First-principles data

[HSE06+SOC] CdTe–Zn₀.₁₈₇₅Mg₀.₈₁₂₅Te heterointerface, strained to CdTe (001): CBO (Zn₀.₁₈₇₅Mg₀.₈₁₂₅Te − CdTe) = 0.861 eV, VBO (CdTe − Zn₀.₁₈₇₅Mg₀.₈₁₂₅Te) = 0.486 eV, calculated band gap of CdTe = 1.27 eV, calculated band gap of Zn₀.₁₈₇₅Mg₀.₈₁₂₅Te = 2.61 eV
[HSE06+SOC] InAs–In₀.₂₅Al₀.₆₂₅Ga₀.₁₂₅As₀.₄₃₇₅Sb₀.₅₆₂₅ heterointerface, strained to InP (001): CBO (In₀.₂₅Al₀.₆₂₅Ga₀.₁₂₅As₀.₄₃₇₅Sb₀.₅₆₂₅ − InAs) = 1.18 eV, VBO (InAs − In₀.₂₅Al₀.₆₂₅Ga₀.₁₂₅As₀.₄₃₇₅Sb₀.₅₆₂₅) = -0.166 eV, calculated band gap of InAs = 0.319 eV, calculated band gap of In₀.₂₅Al₀.₆₂₅Ga₀.₁₂₅As₀.₄₃₇₅Sb₀.₅₆₂₅ = 1.33 eV
[HSE06+SOC] Al0.0625Ga0.9375As0.5Sb0.5/In0.9375Al0.0625As on InP(110): CBO (In₀.₉₃₇₅Al₀.₀₆₂₅As − Al₀.₀₆₂₅Ga₀.₉₃₇₅As₀.₅Sb₀.₅) = -0.526 eV, VBO (Al₀.₀₆₂₅Ga₀.₉₃₇₅As₀.₅Sb₀.₅ − In₀.₉₃₇₅Al₀.₀₆₂₅As) = 0.212 eV, calculated band gap of Al₀.₀₆₂₅Ga₀.₉₃₇₅As₀.₅Sb₀.₅ = 0.810 eV, calculated band gap of In₀.₉₃₇₅Al₀.₀₆₂₅As = 0.496 eV
[r²SCAN+rVV10 with HSE06 band edges] InSe monolayer/Ca₂N (remark: the sheet didn't stay whole; this method failed a lab check: a barrier's change between two contacts, against spectra): φ_Bn = 0.348 eV, φ_Bp = 2.06 eV